Computed values

r²SCAN+rVV10 run on Ca5Cu2Ga2As4S2 in P6_3mc finished: density = 4.25 g/cm³, energy above competing phases = 10 meV/atom, cohesive energy = 4.21 eV/atom